| Crystal | Space group | Case | Functional | Remark | Result | experiment |
|---|---|---|---|---|---|---|
| double perovskite Ba2FeWO6 | No. 225 | Ni_Fe defect, substitution level 1/4 | PBEsol | - | density of states within about 0.4 eV of the Fermi level 0.272 states/eV per atom; spin polarisation near the Fermi level -99.75 %; net spin moment of the cell 14 μB; largest spin moment on one atom 3.668 μB | - |
| tetragonal Cs2SrCdAs2 | No. 115 | Ge_As defect, substitution level 1/16 | HLE17 | - | net spin moment of the cell 1.022 μB; largest spin moment on one atom 0.364 μB | - |
| MoPt12In3 | P4/mmm | neutral Pt vacancy (site 2 of 5), 32-atom cell | PBEsol | - | density of states within about 0.4 eV of the Fermi level 0.632 states/eV per atom | - |
| orthorhombic AuAgCu2 | No. 47 | (110) surface plane, 6.6 Å thick | HSE06 | - | calculated band gap 0.00 eV | - |
| tetragonal WO3 | No. 129 | Si_W defect, substitution level 1/8 | optB86b-vdW | doubtful: the moment doesn't fit the electron count, so bands are partly filled on this k-mesh | calculated widest gap near the Fermi level 0.950 eV; calculated gap between filled and empty levels 0.000 eV | undoped WO3 (phase not stated): band gap 2.8 eV (orthorhombic) |
| antiperovskite Ca3GeN | - | neutral V_N defect, 35-atom simulation cell | HSE06 | - | density of states within about 0.4 eV of the Fermi level 0.502 states/eV per atom | - |
| Zr4InC2S | P-6m2 | neutral C interstitial, 32-atom cell | r2SCAN | doubtful: the average over energy may be far from the value at the Fermi level itself, and can even change the other way | density of states within about 0.4 eV of the Fermi level 0.328 states/eV per atom | - |
| tetragonal VRu4Ge3 | No. 139 | - | HSE06 | - | net moment 0.14 μB/atom | - |
| tetragonal ScHfPd6 | No. 123 | Co_Pd defect (next to 8 Pd and 4 Sc), substitution level 1/24 | PET-OMat-S (machine-learned potential) | - | substitution energy 1.42 eV | - |
| orthorhombic Ta2Al3 | No. 43 | (100) surface plane, 9.1 Å thick | r2SCAN | - | work function 4.25 eV | - |
| tetragonal CrMnAl | No. 107 | - | PBEsol+DMFT | - | calculated band gap 0.00 eV | - |
| WRu2Pt | P4/mmm | - | LDA (VWN) | - | density of states within about 0.4 eV of the Fermi level 0.617 states/eV per atom | - |
| HfZr5GaSb2 | Amm2 | - | optB86b-vdW | - | calculated band gap 0.00 eV | - |
| KGeVCl6 | P312 | (11-20) surface, 9.8 Å film | PBEsol | - | work function 5.25 eV | - |
| Ba2CuO3 | Immm | - | HSE12s | - | density of states within about 0.4 eV of the Fermi level 0.101 states/eV per atom | - |
| cubic Ba4SrB3N6 | No. 229 | neutral V_Ba defect, 28-atom simulation cell | PBEsol | - | mean outward shift of the defect site's first shell of neighbours 0.201 Å; largest shift of a host atom 0.288 Å | - |